At the r2SCAN, for the best-conducting or the mean polarisation level, Ba<sub>4</sub>Ti<sub>5</sub>P<sub>2</sub>O<sub>9</sub> (space group P4/mmm) (remark: above a zero of ε1 at 1.38 eV that is too damped to count) shows a lowest plasmon energy (best-conducting or mean polarization) of 12.55 eV.